First-principles data

1. triclinic C22H12S4 (space group P-1), at a pressure of 2 GPa: MS0 harmonic average of the effective mass of holes over crystal directions 3.129 m₀
2. La2NTeF (space group C2/m): r2SCAN (remark: doubtful) harmonic average of the effective mass of holes over crystal directions 0.674 m₀
3. MgZnGa2Al2O8 (space group Imm2), -1.5% biaxial strain in the (001) plane: r2SCAN+D4 (remark: doubtful) harmonic average of the effective mass of holes over crystal directions 1.642 m₀
4. monoclinic Ge3O8Pb (space group C2/m): mBJ harmonic average of the effective mass of holes over crystal directions 1.829 m₀
5. SrHfSe3 (space group I4/mcm): PBEsol (remark: doubtful) harmonic average of the effective mass of holes over crystal directions 0.211 m₀
6. trigonal MnO6PdPt (space group P-31m): r2SCAN+rVV10 (remark: not the ground state) harmonic average of the effective mass of holes over crystal directions 3.061 m₀, highest spin magnetic moment among all atomic sites 3.035 Bohr magnetons, ΔE vs. P312 order 8.243 meV/atom
7. hexagonal ZnS (zinc sulfide) (space group P6_3mc), uniaxially strained by +2.25% along [1-100]: r2SCAN harmonic average of the effective mass of holes over crystal directions 0.553 m₀, energy difference ΔE with respect to the unstrained lattice 3.088 meV/atom, axial stress under uniaxial loading (tensile positive) 2.314 GPa; vs measured: unstrained ZnS (phase not stated): hole mass = 0.58 m_e
8. C14H8S6 (space group P21/c), at 3 GPa: PBEsol+D3(BJ) harmonic average of the effective mass of holes over crystal directions 1.834 m₀
9. cubic SiBr4 (silicon tetrabromide) (space group I-43m): rev-vdW-DF2 harmonic average of the effective mass of holes over crystal directions 1.580 m₀
10. monoclinic Cl4CsK2Tl (space group P2/m), +1.5% equibiaxial strain in (010): PBEsol harmonic average of the effective mass of holes over crystal directions 1.792 m₀, median energy of optical transitions 8.592 eV, energy difference ΔE with respect to the unstrained lattice 1.209 meV/atom, avg. in-plane stress (+ = tension) 0.436 GPa
11. tetragonal Ba4CdO5 (space group I4/m): rSCAN (remark: doubtful) harmonic average of the effective mass of holes over crystal directions 1.281 m₀
12. rhombohedral HgSe7Zn6 (space group R3m): r2SCAN+rVV10 harmonic average of the effective mass of holes over crystal directions 0.337 m₀
13. rhombohedral LiInO2 (lithium indium oxide) (space group R-3m): optPBE-vdW (remark: doubtful) harmonic average of the effective mass of holes over crystal directions 1.889 m₀
14. alpha-quartz SiO2 (space group P3221), +1.5% shear strain between [0001] and [11-20]: GLLB-SC (remark: doubtful) harmonic average of the effective mass of holes over crystal directions 3.943 m₀
15. In2Al2SbAs3 (space group P3m1): r2SCAN harmonic average of the effective mass of holes over crystal directions 0.173 m₀
16. cubic AuLi3Te2 (space group I4_132): PBEsol (remark: doubtful) harmonic average of the effective mass of holes over crystal directions 0.875 m₀